Calculated properties

[DFT (PBE)] pyrite-type MgTe₂ (space group No. 205), -0.75% (111) biaxial strain: lowest ω_opt(Γ) (< 0 if imaginary) = 55.31 cm⁻¹
[DFT (LDA)] Ba2PbSnO6 (space group I4/m), at 6 GPa: calculated band gap E_g = 0.44 eV
[PBE+D3(BJ)] NbWMoS₆ (space group No. 8), (100)-plane biaxial strain: +2%, cell clamped out of plane: electronic density of states near the Fermi level (within about 0.2 eV) = 0.315 states/eV per atom, E_strain = 7.974 meV atom⁻¹, average in-plane stress (tensile positive) = 3.770 GPa
[DFT (PBEsol)] cubic perovskite LaAlO₃: calculated band gap E_g = 3.38 eV; vs observed: LaAlO3 (amorphous): band gap 5.6 eV
[r2SCAN+rVV10] YTaIBr₇ (space group No. 1) (remark: doubtful): reciprocal of the direction-averaged inverse hole effective mass = 1.329 m_0
[MACE-MPA-0 (machine-learned potential)] MgCdSe₂ (space group No. 160), using the MgZnSe₂ cell parameters: lowest ω_opt(Γ) (< 0 if imaginary) = 19.12 cm⁻¹
[DFT (PBE)] In2NAs (space group Pmn21), +2.4% biaxial strain in the (001) plane: calculated band gap E_g = 0.00 eV
[PBE+U] Mn₂CuAs₂O₈ (space group No. 14): a-axis length = 4.975 Å, length of lattice vector b = 10.23 Å, unit cell dimension c = 8.467 Å, β angle of the conventional unit cell = 125.4 deg